First-principles data

## β-Si3N4, nearest-neighbor P_Si–C_Si pair, C1 geometry, q = 0
DFT (r2SCAN) results
length of the shortest P–N bond at the defect center: 1.538 Å
interatomic distance d_C–N from the defect C, averaged over 3 adjacent N atoms: 1.459 Å
total spin moment m_spin: 1 Bohr magnetons

## alpha-quartz SiO2 (space group P3221, trigonal), nearest-neighbor P_Si–N_O pair, C1 geometry, q = 0
RPBE at r2SCAN's lattice results
length of the defect's P-N bond: 1.532 Å